Simulation summary

r2SCAN run on diamond cubic Si, Se–Cl defect pair (Se_Si–Cl_i), charge +1, Cs symmetry, local vibrational mode: the only one, mainly a stretch of Si-Cl finished: isotope shift of the harmonic wavenumber (³⁷Cl in place of ³⁵Cl at the defect's Cl) = -6.8 cm-1, isotopic shift Δν in the harmonic approximation (³⁰Si relative to ²⁸Si at a site 2.05 Å from the Cl of the defect) = -7.9 cm⁻¹